[GFN1-xTB (tight binding)] PtS (P42/mmc), +0.75% biaxial strain in the (001) plane (remark: doubtful: it relaxed to a cell whose proportions differ from the given one's by over 8%): strain energy per atom = 0.500 meV atom⁻¹, mean in-plane stress (negative in compression) = 0.597 GPa
[PET-OMat-S (machine-learned potential)] PbBr2, nanosheet, ε_biax = +1.2% in plane: strain energy per atom = 1.000 meV atom⁻¹, mean in-plane stress (σ_xx + σ_yy)/2 (negative in compression) = 0.225 N/m
[r2SCAN meta-GGA] MoTi (Cmmm, orthorhombic), +3% axial strain in the [001] direction (remark: doubtful): strain energy per atom = 6.557 meV atom⁻¹
[PET-OMat-S (machine-learned potential)] Sn3PbS2Se2, sheet, +4.5% biaxial strain in its plane: strain energy per atom = 22.72 meV atom⁻¹, mean in-plane stress (σ_xx + σ_yy)/2 (negative in compression) = 1.473 N/m
[PET-OMat-S (machine-learned potential)] laffittite (HgAgAsS3), +1% biaxial (001) strain at constant perpendicular cell length: strain energy per atom = 1.128 meV atom⁻¹, mean in-plane stress (negative in compression) = 0.750 GPa
[WC] w-AlN, +3.6% axial strain in the [11-20] direction: strain energy per atom = 12.46 meV atom⁻¹, σ (uniaxial, tension positive) = 10.33 GPa
[PW91] Cu9NiPt2 (P4/mmm, tetragonal), biaxial ε_∥ = -1%, (110) plane: strain energy per atom = 1.908 meV atom⁻¹, mean in-plane stress (negative in compression) = -2.521 GPa
[DFT (PBE)] KO3Cl (Pnma), +2.25% shear strain between [001] and [100]: strain energy per atom = 0.182 meV atom⁻¹, shear stress τ = 0.142 GPa
[rev-vdW-DF2] GeSb2Se4, nanosheet, ε_biax = +0.8% in plane: strain energy per atom = 0.899 meV atom⁻¹, mean in-plane stress (σ_xx + σ_yy)/2 (negative in compression) = 0.876 N/m
[DFT (PBEsol)] fluorite ThO2, biaxial ε_∥ = +1%, (001) plane: strain energy per atom = 3.427 meV atom⁻¹, mean in-plane stress (negative in compression) = 4.045 GPa
[PET-OMat-S (machine-learned potential)] Be2YN2Cl (P-6m2), -1.6% biaxial strain in the (0001) plane: strain energy per atom = 6.508 meV atom⁻¹, mean in-plane stress (negative in compression) = -5.675 GPa
[Stillinger-Weber (force field)] tiemannite (HgSe), biaxial ε_∥ = +2.4%, (001) plane: strain energy per atom = 6.030 meV atom⁻¹, mean in-plane stress (negative in compression) = 1.406 GPa